Relaxed structures from a DFT study of the aqueous half-reaction [WF4(OH)(H2O)] + H⁺ + e⁻ ⇌ [WF4(H2O)2]

They can include metastable forms and fragments. Learned potentials proposed many of the starting structures.

A dissolved species (4 F, 4 H, 2 O and 1 W atoms, triplet), relaxed in B3LYP-D4 in a continuum of water:
11
pbc="F F F"
W -0.239 -0.374 -0.632
F -2.081 -0.138 -0.05
F 1.655 -0.415 -1.082
F -0.521 -2.181 -1.228
F -0.686 0.326 -2.44
O 0.09 1.615 0.025
O 0.235 -1.133 1.357
H 0.184 2.372 -0.58
H 0.524 1.835 0.868
H -0.319 -0.838 2.102
H 1.158 -1.069 1.661

A dissolved species (4 F, 6 H, 3 O and 1 W atoms, triplet), relaxed in B3LYP-D4 in a continuum of water:
14
pbc="F F F"
W -0.039 -0.489 0.537
F -0.048 -0.054 2.468
F 1.948 -0.653 0.54
F -2.018 -0.781 0.792
F 0.01 -2.374 1.046
O -1.131 0.759 -0.922
O 0.183 -1.419 -1.459
O 0.757 1.605 0.558
H -2.084 0.758 -0.718
H -0.843 1.688 -0.974
H 0.062 -0.833 -2.226
H 1.021 -1.892 -1.601
H 1.728 1.565 0.631
H 0.454 2.121 1.327

A dissolved species (4 F, 4 H, 2 O and 1 W atoms, triplet), relaxed in B3LYP-D4 in a continuum of water:
11
pbc="F F F"
W 0.723 0.413 0.089
F -0.552 1.644 0.867
F 2.129 0.531 1.437
F 1.767 1.684 -0.961
F 1.277 -1.231 -0.775
O -0.348 -0.997 1.384
O -0.772 0.376 -1.517
H -1.232 -0.733 1.695
H -0.434 -1.915 1.071
H -0.892 -0.467 -1.989
H -1.667 0.696 -1.301

A dissolved species (4 F, 4 H, 2 O and 1 W atoms, singlet), relaxed in B3LYP-D4 in a continuum of water:
11
pbc="F F F"
W 0.528 0.287 0.138
F 1.034 1.47 1.66
F -0.089 1.768 -0.848
F 1.062 -1.239 1.104
F 2.284 0.346 -0.803
O 0.07 -0.948 -1.505
O -1.296 0.274 1.189
H -1.426 0.768 2.019
H -0.766 -1.394 -1.712
H -2.12 -0.185 0.961
H 0.72 -1.148 -2.204

A dissolved species (4 F, 6 H, 3 O and 1 W atoms, singlet), relaxed in B3LYP-D4 in a continuum of water:
14
pbc="F F F"
W 0.438 -0.052 -0.238
F 1.753 -0.633 1.116
F 0.681 -1.979 -0.587
F 1.88 0.429 -1.537
F -0.612 1.448 -0.764
O 1.119 1.765 0.979
O -1.097 -0.548 1.134
O -0.802 -0.643 -2.071
H 1.716 1.441 1.675
H 0.404 2.231 1.445
H -1.141 -0.264 2.063
H -1.851 -1.136 0.956
H -0.736 -1.607 -2.179
H -1.752 -0.452 -1.992

A dissolved species (4 F, 4 H, 2 O and 1 W atoms, triplet), relaxed in B3LYP-D4 in a continuum of water:
11
pbc="F F F"
W -0.121 -0.29 0.706
F -0.412 0.339 2.5
F -0.088 -2.178 1.334
F 1.816 -0.164 0.871
F -2.022 -0.434 0.311
O -0.152 1.774 0.006
O 0.215 -0.971 -1.273
H -0.873 2.045 -0.59
H 0.668 2.139 -0.371
H 0.492 -1.879 -1.492
H 0.478 -0.382 -2.002

A dissolved species (4 F, 4 H, 2 O and 1 W atoms, triplet), relaxed in B3LYP-D4 in a continuum of water:
11
pbc="F F F"
W -0.056 -0.02 0.047
F -1.053 0.702 -1.466
F 1.619 0.372 -0.875
F -1.728 -0.405 0.972
F 0.954 -0.748 1.548
O -0.174 -1.958 -0.888
O -0.003 1.898 1.026
H 0.137 -2.723 -0.371
H 0.217 -2.049 -1.776
H -0.734 2.513 0.833
H 0.819 2.417 0.951

A dissolved species with 12 outer waters (4 F, 28 H, 14 O and 1 W atoms, triplet), relaxed in B3LYP-D4 in a continuum of water:
47
pbc="F F F"
W 1.288 0.724 0.743
F 1.502 1.359 2.565
F 2.668 -0.701 0.978
F 2.705 1.94 0.117
F -0.125 -0.521 1.319
O -0.196 2.277 0.599
O 1.075 0.006 -1.173
H -0.785 2.376 -0.205
H 0.078 3.208 0.884
H 1.503 -0.881 -1.452
H 0.229 0.114 -1.711
O 0.297 -4.034 -0.819
H -0.666 -3.844 -0.987
H 0.435 -4.95 -1.106
O -3.824 1.334 0.287
H -3.311 1.866 -0.357
H -3.398 1.549 1.15
O 3.149 4.552 0.771
H 3.093 3.622 0.466
H 3.402 5.061 -0.015
O -1.217 0.11 -2.412
H -1.327 -0.381 -3.24
H -1.721 -0.38 -1.705
O 3.865 -3.82 1.637
H 4.107 -4.757 1.663
H 2.88 -3.814 1.706
O -2.325 -3.476 -1.196
H -2.445 -2.557 -0.855
H -2.553 -3.427 -2.136
O -2.262 1.843 2.532
H -1.484 1.999 1.955
H -2.408 2.687 2.985
O 1.104 -3.704 1.796
H 0.721 -4.423 2.321
H 0.764 -3.847 0.88
O -1.892 2.527 -1.427
H -1.843 3.32 -1.982
H -1.685 1.759 -2.012
O 2.058 -2.263 -1.875
H 2.064 -2.355 -2.84
H 1.412 -2.941 -1.547
O 0.51 4.655 1.422
H 0.056 5.366 0.944
H 1.468 4.742 1.177
O -2.368 -0.927 -0.221
H -1.609 -0.809 0.387
H -2.99 -0.184 -0.01

A dissolved species with 12 outer waters (4 F, 28 H, 14 O and 1 W atoms, triplet), relaxed in B3LYP-D4 in a continuum of water:
47
pbc="F F F"
W -0.342 -1.417 1.887
F -0.322 -0.655 3.742
F -0.13 -3.237 2.545
F 1.658 -1.311 1.743
F -2.291 -1.462 2.058
O -0.479 0.477 1.088
O -0.359 -2.231 -0.057
H -1.01 0.605 0.227
H 0.321 1.112 1.045
H -1.244 -2.625 -0.386
H -0.016 -1.673 -0.812
O 2.997 0.917 2.833
H 2.429 1.11 3.616
H 2.679 0.045 2.529
O -3.984 -0.781 -0.903
H -4.573 -0.633 -1.658
H -3.228 -0.159 -1.038
O 0.227 4.331 0.171
H -0.192 4.691 0.967
H 0.744 3.55 0.481
O -2.584 -3.138 -0.987
H -3.158 -2.332 -0.979
H -2.356 -3.279 -1.936
O -1.626 3.412 -1.623
H -0.953 3.77 -0.988
H -1.307 3.668 -2.502
O 2.521 0.715 -1.4
H 3.111 1.146 -2.037
H 3.04 -0.034 -1
O 3.633 -1.377 -0.116
H 3.601 -2.196 -0.633
H 2.917 -1.464 0.548
O 1.564 2.023 0.81
H 1.964 1.634 -0.007
H 2.164 1.754 1.554
O 0.344 -0.709 -2.137
H 1.164 -0.17 -1.987
H 0.459 -1.158 -2.988
O 1.19 1.251 4.901
H 0.573 0.589 4.516
H 0.712 2.093 4.861
O -1.735 0.758 -1.15
H -1.702 1.72 -1.396
H -1.065 0.296 -1.706
O -1.736 -3.468 -3.601
H -2.434 -3.461 -4.276
H -1.186 -2.698 -3.817

A dissolved species with 12 outer waters (4 F, 28 H, 14 O and 1 W atoms, triplet), relaxed in B3LYP-D4 in a continuum of water:
47
pbc="F F F"
W 1.668 1.411 -1.399
F 0.159 1.18 -2.608
F 2.801 2.031 -2.847
F 0.506 0.773 0.093
F 3.11 1.591 -0.097
O 2.329 -0.578 -1.775
O 0.982 3.388 -0.96
H 1.98 -1.232 -1.101
H 2.097 -0.956 -2.685
H -0.016 3.487 -1.043
H 1.215 3.689 -0.029
O 0.997 1.484 2.625
H 0.672 1.276 1.722
H 0.2 1.575 3.169
O -1.661 3.502 -1.191
H -2.078 4.124 -0.576
H -1.97 2.607 -0.907
O -2.149 0.881 -0.428
H -2.723 0.682 0.353
H -1.235 0.884 -0.084
O 1.599 -1.26 2.594
H 1.485 -0.289 2.716
H 2.434 -1.487 3.032
O 1.648 -1.537 -4.108
H 0.695 -1.799 -3.993
H 2.117 -2.357 -4.324
O -3.715 0.065 1.674
H -3.469 0.446 2.53
H -3.356 -0.861 1.688
O 1.625 4.023 1.538
H 1.429 3.2 2.043
H 1.057 4.703 1.93
O -2.667 -2.447 1.477
H -1.934 -2.534 2.133
H -2.222 -2.345 0.608
O -1.362 -1.852 -0.985
H -0.45 -1.894 -0.614
H -1.641 -0.916 -0.896
O -0.677 -2.638 3.391
H -0.408 -3.555 3.551
H 0.153 -2.17 3.139
O 1.237 -2.186 0.029
H 1.398 -1.855 0.947
H 1.504 -3.118 0.032
O -0.968 -2.099 -3.691
H -1.257 -2.985 -3.957
H -1.135 -2.053 -2.715

A dissolved species with 12 outer waters (4 F, 28 H, 14 O and 1 W atoms, triplet), relaxed in B3LYP-D4 in a continuum of water:
47
pbc="F F F"
W -0.535 -0.627 1.258
F -1.338 0.034 -0.365
F 1.243 -0.28 0.498
F -2.344 -0.968 1.958
F 0.266 -1.289 2.929
O -0.465 -2.593 0.441
O -0.643 1.359 2.03
H 0.412 -3.061 0.614
H -0.618 -2.598 -0.557
H -1.158 1.975 1.421
H 0.254 1.787 2.173
O 1.786 2.379 2.224
H 1.889 3.176 2.766
H 1.903 2.675 1.279
O -4.254 -1.235 -0.075
H -3.618 -1.185 0.667
H -4.626 -2.128 -0.024
O 3.802 -1.948 1.724
H 3.456 -1.207 2.282
H 4.171 -1.518 0.938
O 1.94 3.2 -0.335
H 1.429 2.74 -1.053
H 2.838 3.297 -0.687
O -2.043 2.895 0.396
H -2.09 2.54 -0.525
H -1.702 3.797 0.305
O -0.792 -2.424 -2.176
H -1.57 -1.838 -2.326
H -0.01 -1.844 -2.322
O 0.608 1.997 -2.384
H -0.375 1.984 -2.34
H 0.877 1.053 -2.401
O 1.401 -0.697 -2.19
H 2.266 -0.955 -2.542
H 1.513 -0.64 -1.218
O 2.711 -0.024 3.385
H 1.844 -0.471 3.417
H 2.508 0.833 2.951
O 1.839 -3.731 1.011
H 2.54 -3.068 1.243
H 2.215 -4.26 0.292
O -3.017 -0.716 -2.479
H -3.479 -0.914 -1.626
H -3.662 -0.912 -3.175
O -2.187 1.945 -2.219
H -2.495 1.01 -2.312
H -2.69 2.454 -2.872
